With r2SCAN, we obtain for 15R-ZnS (-1.5% uniaxial strain along [0001]) a hole effective mass (harmonic mean over directions) of 0.448 m_e, a strain energy of 1.987 meV/atom and a uniaxial stress (tension positive) of -1.994 GPa. Experimentally, unstrained ZnS (wurtzite, P63mc) has a hole mass of 0.6 m_e. Calculations on C6H2I4 [P21/c] with r²SCAN+D3(BJ) yield a hole effective mass (harmonic mean over directions) of 1.259 m_e. With HSE06, we obtain for InSnCrF₆ [P3] (remark: doubtful) a hole effective mass (harmonic mean over directions) of 5.179 m_e. Calculations on Ba₄PTe₂Br [I4/mmm] with r2SCAN yield a hole effective mass (harmonic mean over directions) of 0.631 m_e, a G_H of 16.92 GPa, a Young's modulus (Voigt–Reuss–Hill average) of 42.64 GPa, a single-crystal elastic constant C11 of 72.95 GPa and a single-crystal elastic constant C12 of 10.54 GPa. With r²SCAN+rVV10, we obtain for C₁₈H₁₀Cl₂ [P1̄] (at 2 GPa) a hole effective mass (harmonic mean over directions) of 2.246 m_e. Calculations on Al₄P₃Bi [I4̄2m] with SOGGA11 (remark: doubtful) yield a hole effective mass (harmonic mean over directions) of 0.263 m_e. With r²SCAN+D3(BJ), we obtain for In₃Ga₅Se₅S₃ [P3m1] a hole effective mass (harmonic mean over directions) of 0.383 m_e. With rev-vdW-DF2, we obtain for W₂Mo₂SeTe₇ [P3m1] (+2% uniaxial strain along [1-100], other dimensions held) a hole effective mass (harmonic mean over directions) of 1.381 m_e, a strain energy of 3.874 meV/atom and a uniaxial stress (tension positive) of 2.536 GPa. Calculations on As₂S₃ [P1̄] with r²SCAN+D3(BJ) yield a hole effective mass (harmonic mean over directions) of 1.336 m_e. With PBEsol, we obtain for MgHgSi₂P₄ [I4̄] (remark: doubtful) a hole effective mass (harmonic mean over directions) of 0.367 m_e. With LDA, we obtain for NaHg₂GaS₄ [I4̄2m] (+0.75% biaxial strain in the (001) plane) a hole effective mass (harmonic mean over directions) of 0.316 m_e. With PBEsol+D3(BJ), we obtain for CdSr₂O₃ [C2/m] (remark: doubtful) a hole effective mass (harmonic mean over directions) of 1.166 m_e. Calculations on AlGa3O6 [R3] with PBEsol yield a hole effective mass (harmonic mean over directions) of 1.448 m_e. Calculations on HfTeHI [R3m] (+4.5% shear strain between [1-100] and [0001]) with rVV10 yield a hole effective mass (harmonic mean over directions) of 0.614 m_e, a strain energy of 1.668 meV/atom and a shearing stress (τ) of 0.540 GPa. With r2SCAN, we obtain for rock-salt CaO [Fm-3m] (-3.6% biaxial strain in the (110) plane, other dimensions held) a hole effective mass (harmonic mean over directions) of 0.869 m_e, a strain energy of 35.09 meV/atom and an average in-plane stress (tensile positive) of -12.30 GPa. Calculations on Sc₂AlN₃ [Cmc2₁] with PBEsol yield a hole effective mass (harmonic mean over directions) of 0.407 m_e, a G_H of 71.04 GPa, a Young's modulus (Voigt–Reuss–Hill average) of 187.1 GPa, a Poisson's ratio (Voigt–Reuss–Hill average) of 0.317 and a longitudinal acoustic velocity (polycrystalline average) of 8.543 km s⁻¹.